Computed values

Task: estimate the LAK on r2SCAN geometries result for 4H-SiC (P63mc) with Al on 2.08% of the C sites (1.0×10²¹ cm⁻³) (periodic array of neutral dopants, site beside 4 Si (hexagonal), at the undoped r2SCAN lattice, site symmetry 3m, no spin-orbit coupling) (remark: not checked against measurements; another form is close in energy, and other methods may prefer it).
Answer: band velocity relative to the undoped band's (corrected for the array's band folding, valence band, at the level that one hole per dopant would reach) 0.80, retained spectral weight of the unfolded valence band at the energy corresponding to one hole per dopant 75 %, share of the band on Al (valence band, at the level that one hole per dopant would reach) 0.6 % and share of the band on the replaced atom before doping (valence band, at the level that one hole per dopant would reach) 1.6 %

Task: estimate the ωB97M-V/C-PCM//B3LYP-D4 result for the aqueous cleavage of the Si-N bond of Si(NH2)2F-NHSiH3 (a cluster model of silicon nitride) by water (helped by acetic acid) (3 further explicit waters, etchant at 1 mol/L, associative path) (remark: this method missed its lab check).
Answer: G_rel of the reactant complex (RC) at 25 °C, with the infinitely separated reactants set to zero 26.9 kJ/mol, Gibbs free energy of the first transition state (Si-O bond formation) relative to the separated reactants at 25 °C 36.0 kJ/mol, free-energy difference at 25 °C (first intermediate, an adduct, minus separated reactants) 13.5 kJ/mol, free energy of intermediate 2 (an adduct) with respect to the isolated reactants at 25 °C -21.4 kJ/mol, G_rel of the 3rd TS (H transfer, T = 25 °C, zero at separated reactants) 15.5 kJ/mol and relative free energy ΔG of the adduct INT3 at 25 °C with the separated reactants as reference -10.7 kJ/mol

Q: What does r2SCAN-D4//ωB97X-D3(BJ) give for the gas-phase ion-pair formation e⁻ + SiH3 → SiH2⁺ + H⁻ + e⁻ (remark: not checked against measurements)?
A: The thermochemical reaction threshold ΔE(0 K) is 11.41 eV.

Q: What does rev-vdW-DF2 give for H loss from CH3C(CH3)NH* to give CH3C(CH3)N* and H* on the Si-terminated (10-11) facet of hexagonal-phase MoSi2 (remark: this method missed its lab check)?
A: The forward barrier Ea,fwd, referenced to the adsorbed reactant is 1.13 eV and the transition-state level on the energy profile, with the gas-phase reactant as zero is -0.81 eV.

Q: What does r2SCAN give for an O atom (bonded to 4 In; 3.70 Å from the defect) at an O vacancy (charge +2; the missing O was bonded to 4 In; nearest metals In at 2.2 Å, In at 2.5 Å, In at 2.6 Å, In at 2.6 Å and In at 3.7 Å) in amorphous mixed oxide of indium, gallium and zinc in the atomic proportions 10:1:1 (remark: such values missed their lab check; a learned potential made the glass)?
A: The nuclear quadrupole coupling constant C_Q of ¹⁷O is 1.70 MHz and the EFG asymmetry parameter η is 0.26.

Q: What does r2SCAN+rVV10 give for single Al atom on suspended single-layer 1H-WS2 with one V_S in the top face (remark: this method missed its lab check)?
A: The binding energy at the most stable site, relative to the free atom (positive = bound) is 2.60 eV, the penetration transition-state energy vs. free atom is 2.29 eV, the energy at the most stable site relative to bulk Al is 1.13 eV, the energy relative to bulk Al at the transition state for passing through is 6.02 eV, the ΔE at the most stable site, relative to an adatom on the defect-free sheet is -1.52 eV and the transition-state energy of through-layer migration, adatom on the pristine layer as reference is 3.37 eV.

Task: estimate the transition-state theory on r2SCAN+rVV10 result for the reaction MoCl5 → MoCl4* + Cl* at a full inhibitor layer of 1-octanethiol (bound by OctSH + OH* → C8H17S* + H2O; 4.5 per nm²) on amorphous Al2O3 with 7.2 OH per nm² (1.11 nm² cell, gas at 10 Pa) (remark: not checked against measurements; from a constrained structure, not a true saddle; one patch of a glass that a learned potential made; the slab has a lower form; with estimated vibrations).
Answer: log₁₀ of the Arrhenius prefactor for the surface reaction starting from the adsorbed state, in s⁻¹, at 400 °C 10.3 and log10 of the first-order rate constant for reaction of the adsorbed species, in s⁻¹, at 400 °C -11.0

Q: What does PBE0-D3(BJ) on r2SCAN+rVV10 geometries give for one triplet O2 molecule in amorphous SiO2 with one OH group per six Si atoms (Si36O75H6 model) (at one cell's lowest site, centred 3.07 Å from the nearest atom of the undisturbed glass, closest contact O to H 2.84 Å) (remark: not checked against measurements; the glass is a bond-switching model; the search can miss sites where the gas takes an electron or reacts)?
A: The E(host + dissolved gas) − E(host) − E(free gas) is -0.20 eV.

Task: estimate the transition-state theory on r2SCAN+rVV10 result for the reaction [C2H5O]* + Hf(NMe2)4 → NMe2* + [C2H5O]Hf(NMe2)3 (Hf(NMe2)4 = tetrakis(dimethylamido)hafnium) at a full inhibitor layer of ethanol (bound by EtOH + OH* → C2H5O* + H2O; 3.4 per nm²) on amorphous MoO3 with 4.1 OH per nm² (a model of molybdenum's native oxide) (1.46 nm² cell, gas at 10 Pa) (remark: not checked against measurements; from a constrained structure, not a true saddle; one patch of a glass that a learned potential made; with estimated vibrations).
Answer: Arrhenius activation energy of the reaction from the adsorbed state at 250 °C 0.39 eV, log₁₀ of the Arrhenius prefactor for the surface reaction starting from the adsorbed state, in s⁻¹, at 250 °C 13.1, log10 of the first-order rate constant for reaction of the adsorbed species, in s⁻¹, at 250 °C 9.3, lg(k_rev/s⁻¹), T = 250 °C 6.7 and log10 of the reactive uptake coefficient at 250 °C 0.0

Q: What does HSE06 on r2SCAN geometries give for an In atom (bonded to 5 O; 3.30 Å from the defect) at an O vacancy holding two H (charge 0; as two H on metals; the missing O was bonded to 2 In, 1 Ga and 1 Zn; nearest metals Zn at 2.0 Å, Ga at 2.4 Å, In at 2.5 Å, In at 2.5 Å and Ga at 3.3 Å) in amorphous InGaZnO4 of low density (4.75 g/cm³) (remark: such values missed their lab check, which had only other elements; a learned potential made the glass)?
A: The quadrupole coupling constant C_Q of ¹¹⁵In is 217 MHz.

Task: estimate the HSE06 + Boltzmann transport with a constant mean free path result for tetragonal Ag1 Zr2 in I4/mmm, tetragonal (r2SCAN structure) (remark: the same calculation in r2SCAN missed its lab check; the mean Hall coefficient's sign depends on the scattering that is assumed).
Answer: apparent carrier concentration from the magnitude of the mean Hall coefficient at 295 K 1.89 ×10²² cm⁻³ and ratio of Hall mobility to mean free path (in nm) at 295 K 1.66 cm²/(V s)

Task: estimate the HSE06 result for interstitial carbon in c-silicon (in its lowest form at each charge).
Answer: change in defect formation energy at -1.5% volumetric strain under hydrostatic deformation, charge state 0 72 meV, change in defect formation energy at +1.5% volumetric strain under hydrostatic deformation, charge state 0 -71 meV, E_f(ε) − E_f(0) for charge state q = 0, biaxial strain ε = -2% in the (001) plane, most favorable orientation -252 meV, E_f(ε) − E_f(0) for charge state q = 0, biaxial strain ε = +2% in the (001) plane, most favorable orientation -362 meV, ΔE_form (-1% strain, uniaxial stress ∥ [110], q = 0, most stable orientation) -107 meV and ΔE_form (+1% strain, uniaxial stress ∥ [110], q = 0, most stable orientation) -78 meV

Task: estimate the PBEsol on HSE06 geometries result for a defect pair of interstitial hydrogen and interstitial hydrogen in 4H-silicon carbide (4H polytype, charge -1, spin 1/2, about C1 symmetry, nucleus: Si with 4 C at 1.88 to 1.89 Å, 3.95 Å from the atom with the most spin) (remark: this charge is never the stable one).
Answer: spin density integrated over the atom's Voronoi cell 0.017 electrons

Task: estimate the HSE06+rVV10 on r2SCAN+rVV10 geometries result for one Re atom on free-standing single-layer h-BN with a tetravacancy (one N and its three neighbours) where O replaces each of the 6 rim atoms (remark: the same calculation in r2SCAN+rVV10 missed its lab check).
Answer: ΔE at the most stable site, relative to an adatom on the defect-free sheet -0.07 eV and transition-state energy of through-layer migration, adatom on the pristine layer as reference 1.50 eV

Q: What does rev-vdW-DF2 give for adsorbed CH3C(CH3)O on Rh(111) (remark: this method missed its lab check)?
A: The adsorption energy E_ads (negative = bound) is -0.91 eV and the formation energy E_f with respect to gaseous CH4, H2O and H2 is 1.95 eV.

Q: What does RPBE//rev-vdW-DF2 give for the reaction SiH2I* → SiHI* + H* on Si-terminated C54-TiSi2(111) (remark: not checked against measurements)?
A: The ΔE_rxn (species adsorbed separately) is -0.15 eV.

Task: estimate the harmonic transition-state theory on r2SCAN+rVV10//rev-vdW-DF2 result for TiCl4(ads) + AlH3(ads) → AlH3Cl(ads) + TiCl3(ads) on Al-terminated γ-TiAl(110) (remark: the same calculation in rev-vdW-DF2 missed its lab check on barriers; the slab's lower magnetic state isn't used).
Answer: log10 of the forward rate constant in s⁻¹ at 200 °C, per site at unit coverages 7.8, log10 of the forward rate constant in s⁻¹ at 300 °C, per site at unit coverages 8.7 and log10 of the forward rate constant in s⁻¹ at 400 °C, per site at unit coverages 9.2

Q: What does r2SCAN-D4//ωB97X-D3(BJ) give for the gas-phase ion-pair process e⁻ + As(SH)3 → As(SH)2⁺ + SH⁻ + e⁻ (remark: not checked against measurements)?
A: The thermochemical reaction threshold ΔE(0 K) is 7.57 eV.

Task: estimate the ωB97X-D3(BJ) result for gaseous Cu(O2CH)2⁻ (singlet, rearranged, anion of: bis(formato)copper).
Answer: zero-point vibrational energy 1.254 eV

Task: estimate the rev-vdW-DF2//r2SCAN+rVV10 result for bis(ethylbenzene)molybdenum adsorbed on a full inhibitor layer of aniline (bound by aniline → C6H6N* + ½ H2; 2.0 per nm²) on bare W(110) surface (1.48 nm² cell) (remark: not checked against measurements; a structure isn't fully relaxed).
Answer: molecular ΔE_ads (negative for binding) -1.01 eV

Task: estimate the r2SCAN with half a core hole result for the mean spectrum of 8 random O atoms in amorphous mixed oxide of indium, gallium and zinc in the atomic proportions 1:1:2 (defect-free, quenched sample 4, 1 eV broadening, energy scale calibrated to ZnO's measured peak) (remark: such values missed their lab check; a learned potential made the glass).
Answer: oxygen K-edge XAS onset (0.25 Mb cross-section threshold) 532.09 eV, O K-edge XAS centroid (528–548 eV) 538.98 eV and photon energy hν of the single maximum in the O K-edge photoabsorption cross-section 535.4 eV

Task: estimate the PBE0-D3(BJ)/SMD//B3LYP-D4 result for the B-O bond-breaking reaction in wet etching of borosilicate glass (modeled as a BF2-OSi(OH)3 cluster) by aqueous H3PO4 (3 further explicit waters, etchant at 1 mol/L, associative path) (remark: this method missed its lab check; rough, as its top isn't a saddle).
Answer: ΔG‡ at 25 °C (maximum rise in G from the reactants or any prior minimum) 71.9 kJ/mol and log10(k_Eyring/s⁻¹) per bond at 25 °C with 1 mol/L etchant 0.2

Q: What does scalar-relativistic r2SCAN give for the Ni–Sn pair (neutral atoms, isolated) (lowest electronic state found, positive if the Sn end is positive)?
A: The dipole moment function μ(R) at R = 2.2 Å is -0.47 D.

Q: What does PBEsol give for diffusion of the interstitial H along the Σ13 (510)[001] symmetric tilt grain boundary in rock-salt TiN (remark: not checked against measurements; a path might leave an antisite behind)?
A: The migration activation energy Ea,m parallel to [1-50] is 2.94 eV, the minimum migration barrier over directions, relative to the bulk value is 0.60 eV and the migration barrier in the easiest direction minus the bulk's, plus the segregation energy is -2.16 eV.

Task: estimate the RPBE on r2SCAN+rVV10 geometries result for the short-circuited W(110)/Pca2_1-Hf0.5Zr0.5O2(001)/W(110) heterostructure (8 cation planes thick, ordered alloy, bcc W strained to fit the film, abrupt single-domain model, polarization counted from cubic fluorite, with 1 O removed for each outermost cation at its top interface, polarized toward the top interface) (remark: the same calculation in HSE06 missed its lab check).
Answer: electron barrier Φe at the interface with negative bound polarization charge 1.21 eV, Φn (P pointing toward the interface) 0.41 eV, hole Schottky barrier height with polarization pointing away from the interface 2.91 eV and hole injection barrier at the electrode to which the polarization points 3.72 eV

Q: What does scalar-relativistic r2SCAN give for the K–Kr pair (neutral atoms, isolated) (lowest electronic state found, spin-unrestricted)?
A: The S² expectation value at an internuclear distance of 3.25 Å is 0.75 and the S² expectation value at an internuclear distance of 3.5 Å is 0.75.

Q: What does r2SCAN + Landauer transport give for Ag-for-Ni substitution at the (110) twin boundary of MnP-structure NiSi (1.47 solute atoms per nm²) (remark: this method missed its lab check on pure metals' clean boundaries; may not be converged)?
A: The additional specific resistance due to the solute is 0.030 fΩ m², the resistance-area product is 1.20 fΩ m², the mean electron reflection probability is 42.1 % and the ballistic Landauer conductance per unit area is 0.3503 ×10¹⁵ S/m².

Q: What does transition-state theory on r2SCAN-D4//PBE0-D3(BJ) give for the gas-phase reaction InH2(nPr) → InH3 + propene (remark: not checked against measurements)?
A: The log10 of the HPL rate constant k∞ in s⁻¹ at 200 °C is -0.6, the log10 of the HPL rate constant k∞ in s⁻¹ at 300 °C is 1.7 and the log10 of the HPL rate constant k∞ in s⁻¹ at 400 °C is 3.4.

Task: estimate the LAK on r2SCAN geometries result for a Ga atom (bonded to 5 O at 1.84 to 2.04 Å) in amorphous oxide of Ga and Zn in the atomic ratio 5:1 (defect-free, quenched sample 2) (remark: such values missed their lab check; a learned potential made the glass; the sign means little, as η is near 1).
Answer: quadrupole interaction constant C_Q of the ⁷¹Ga nucleus -8.5 MHz

Task: estimate the HSE06 result for a rhenium-on-gallium substitution in beta-gallium oxide (in its lowest form at each charge) (remark: the supercell may bias an open shell's anisotropy; not checked against measurements).
Answer: ε(+2/+1) − E_VBM at ΔV/V = -1.5% (hydrostatic) 1.790 eV, ε(+2/+1) − E_VBM at ΔV/V = +1.5% (hydrostatic) 1.783 eV, defect level E(+2/+1) − Ev, (001) biaxial strain of -2% 1.833 eV, defect level E(+2/+1) − Ev, (001) biaxial strain of +2% 1.666 eV, ε(+2/+1) − E_VBM under [100] uniaxial stress at -1% strain 1.807 eV and ε(+2/+1) − E_VBM under [100] uniaxial stress at +1% strain 1.764 eV

Task: estimate the r2SCAN result for an O atom (bonded to 2 In, 1 Ga and 1 Zn; 2.80 Å from the defect) at an O vacancy holding one H (charge -1; as H on metal; the missing O was bonded to 1 In and 2 Ga; nearest metals Ga at 1.8 Å, Ga at 1.8 Å, In at 2.1 Å, Ga at 3.6 Å and Ga at 3.6 Å) in amorphous mixed oxide of indium, gallium and zinc in the atomic proportions 2:3:1 (remark: such values missed their lab check; a learned potential made the glass; it may ionize in a larger cell; metals trap two of the electrons, and in HSE06 such forms are almost never as stable as charge +1).
Answer: nuclear quadrupole coupling constant C_Q of ¹⁷O 2.97 MHz and EFG asymmetry parameter η 0.67

Task: estimate the r2SCAN result for cobalt impurity at the CSL Σ9 (221)[1-10] symmetric tilt boundary in fcc copper (substituting on the most compressed Cu site, one solute atom per 0.77 nm²) (remark: this method missed its lab check).
Answer: segregation energy ΔE_seg from a bulk Cu substitutional site (negative if bound) 0.00 eV